Computed values

crystal & space group & functional & net spin moment [μ_B/atom] \\
\hline
La3NI3 & P-31m & r2SCAN+rVV10 & 0.1 \\
sulfur dibromide & I-42d & r2SCAN+rVV10 & 0.0 \\